Simulation summary

Formula	Space group	Case	Method	Remark	Substitutional energy [eV]
Mg3Rh3Ge	R-3m	Zn on the Mg site, sublattice concentration 1/12	HSE06	doubtful: it includes the strain energy of another functional's geometry	0.2